DFT results

cubic CoSi2 (space group No. 225), (111) cleavage through a layer of interstitial O, fluorite prototype, 2.05 O/nm² or 1 per 4 primitive cells in the plane, uncharged cell, cleavage between planes with d = 1.53 Å, Si outermost on both fracture surfaces; PBEsol on rescaled r2SCAN geometries (remark: not checked against measurements); change in relaxed ideal work of fracture per O atom (energy at the new surface minus that in the bulk, negative if embrittling): -1.50 eV; relative change in relaxed W_sep vs. the pure crystal: -14.3 %; energy per unit cross-sectional area to cleave into two relaxed surfaces: 2.93 J m-2